Formula & Space group & Case & Method & Polycrystalline shear wave velocity [km s⁻¹] & Debye temperature from elastic wave velocities [K] \\
\hline
intermetallic MgPt$_2$Ni & P4/mmm & ferromagnetic & r2SCAN & 2.412 & 332.1 \\
Ba6Au3Sb2As & C2/c & - & PBEsol & 1.648 & 171.8 \\
intermetallic Cu$_4$In$_3$Bi & C2/c & - & PET-MAD-S 1.6 (machine-learned potential) & 1.433 & 180.3 \\
intermetallic Ni$_5$AuIn$_2$ & I4/mmm & using the CoNi$_5$In$_2$ cell parameters & r2SCAN & 2.658 & 379.5 \\